alpha-quartz silica in P3221, #154, nitrogen-copper pair (N_O–Cu_i), charge +2, spin 1, about C1 symmetry, nucleus: O with 2 Si at 1.68 Å and 1 Cu at 1.91 Å, 3.75 Å from the atom with the most spin
functional: HSE06
principal ¹⁷O hyperfine value (smallest in size): -5.71 MHz
principal ¹⁷O hyperfine value (middle in size): -5.83 MHz
principal ¹⁷O hyperfine value (largest in size): -17.5 MHz
core-polarization part of the isotropic ¹⁷O hyperfine coupling: 2.59 MHz

monoclinic hafnium oxide in P21/c, #14, substitutional arsenic impurity at the oxygen site (As_O), charge +2, spin 1/2, on the O site with 3 Hf at a mean 2.08 Å, about C1 symmetry, nucleus: O with 4 Hf at 2.05 to 2.29 Å, 2.54 Å from the atom with the most spin
functional: HSE06
remark: this charge is never the stable one
principal ¹⁷O hyperfine value (smallest in size): -11.0 MHz
principal ¹⁷O hyperfine value (middle in size): -11.2 MHz
principal ¹⁷O hyperfine value (largest in size): -23.5 MHz
core-polarization part of the isotropic ¹⁷O hyperfine coupling: 3.02 MHz